| crystal | symmetry | system | functional | remark | result |
|---|---|---|---|---|---|
| amorphous HfO2 capacitor with Ti3AlC(001) electrodes | - | Al atom (bonded to 1 O at 1.93 Å and 7 Ti at 2.74 to 3.10 Å; 3.1 Å from the defect's centre; in the electrode's outer plane) at a Ti vacancy (in the electrode's outer plane) in a stack | LAK ΔSCF on r²SCAN geometries | atoms' shifts narrowly missed their lab check; one small model of the interface; the stack's own moments are left out; the frozen core made Al's shifts 12% off in test molecules | Al 2p core-level shift relative to the same atom in the defect-free structure -0.21 eV |
| Al2O3-on-GaN heterostructure with (0001) substrate orientation | - | Al atom (bonded to 4 O at 1.76 to 1.80 Å; 2.5 Å from the defect's centre; 1.6 Å into the amorphous Al2O3 from the interface at the N face (000-1) of GaN) at an N vacancy (charge +1; 0.9 Å into the GaN from the interface at the N face (000-1) of GaN) in a stack | r²SCAN ΔSCF on HSE06 geometries | atoms' shifts narrowly missed their lab check; one small model of the interface; the glass has partly ordered; the frozen core made Al's shifts 12% off in test molecules | Al 2p core-level shift relative to the same atom in the defect-free structure 0.72 eV |
| amorphous Al2O3 on amorphous InGaZn4O7 | - | Al atom (bonded to 4 O at 1.74 to 1.89 Å; 2.6 Å from the defect's centre; 2.2 Å into the amorphous Al2O3 from the interface) at interstitial O (charge 0; 1.4 Å into the amorphous Al2O3 from the interface) in a stack | HSE06 ΔSCF | atoms' shifts narrowly missed their lab check; one small model of the interface; includes a wider rearrangement of the stack; atoms move off their sites; the frozen core made Al's shifts 12% off in test molecules | Al 2p core-level shift with respect to the mean binding energy in the interior of a-Al2O3 without the defect 0.90 eV |
| hexagonal La2O3 | P-3m1 | Al on La's site next to N on O's site, charge -1, on the O site with 4 La at 2.37 to 2.45 Å, atom: Al with 3 O at 1.82 to 1.85 Å, 1 N at 1.86 Å and 1 La at 3.20 Å, part of the defect | PBEsol ΔSCF on r²SCAN geometries | such values missed their lab check, which had only other elements | ΔEB(Al 2p) relative to Al_La (q = 0) -0.50 eV |
| a-Al2O3 on a-In3GaZn2O8 | - | Al atom (bonded to 5 O at 1.73 to 2.01 Å; 3.6 Å from the defect's centre; 2.1 Å into the amorphous Al2O3 from the interface) at an O vacancy with added S (charge +6; 1.1 Å into the amorphous In3GaZn2O8 from the interface) in a stack | PBEsol ΔSCF on HSE06 geometries | atoms' shifts narrowly missed their lab check; one small model of the interface; includes a wider rearrangement of the stack; an unsure alignment; atoms move off their sites; the passivant doesn't stay bonded at the defect; the frozen core made Al's shifts 12% off in test molecules | Al 2p core-level shift with respect to the mean binding energy in the interior of a-Al2O3 without the defect 2.05 eV; initial-state contribution to the Al 2p core-level shift relative to the mean line position inside defect-free amorphous Al2O3 2.05 eV; screening contribution to the Al 2p binding-energy shift with respect to the average inside the a-Al2O3 without the defect 0.00 eV |
| a-Al2O3 on a-InGaZnO4 | - | Al atom (bonded to 3 O at 1.78 to 1.79 Å and 2 F at 1.88 to 1.92 Å; bonded to the added F; 3.6 Å into the amorphous Al2O3 from the interface) at an O vacancy with added 2 F (charge 0; 2.3 Å into the amorphous Al2O3 from the interface) in a stack | PBEsol ΔSCF on HSE06 geometries | atoms' shifts narrowly missed their lab check; one small model of the interface; the frozen core made Al's shifts 12% off in test molecules | Al 2p core-level shift with respect to the mean binding energy in the interior of a-Al2O3 without the defect 0.54 eV; initial-state contribution to the Al 2p core-level shift relative to the mean line position inside defect-free amorphous Al2O3 0.38 eV; screening contribution to the Al 2p binding-energy shift with respect to the average inside the a-Al2O3 without the defect 0.16 eV |